Calculated properties

Within DFT (LDA), hexagonal CaHf3B8 (P6/mmm, No. 191) is found to have a net magnetization of 0.00 Bohr magnetons per atom.
rhombohedral Li4TaNb3O12 (R3, No. 146) was studied in hybrid DFT (HSE06), where its net magnetization equals 0.00 Bohr magnetons per atom.
Within hybrid DFT (HSE06), Li2Ra2(SO4)3 (P213) is found to have a net magnetization of 0.00 Bohr magnetons per atom.
SbO2 (R32) was studied in r2SCAN+rVV10, where its net magnetization equals 0.00 Bohr magnetons per atom.
orthorhombic YReCo (Imma, No. 74) was studied in DFT (r2SCAN), where its net magnetization equals 0.00 Bohr magnetons per atom.
tetragonal K3(O2)I (P4/mmm, No. 123) was studied in HSEsol, where its net magnetization equals 0.00 Bohr magnetons per atom.
orthorhombic Ru2GeTe (Pmc21, No. 26) was studied in r2SCAN+rVV10, where its net magnetization equals 0.01 Bohr magnetons per atom.
Within DFT (r2SCAN), tetragonal Ti8CN4 (P-4m2, No. 115) is found to have a net magnetization of 0.00 Bohr magnetons per atom.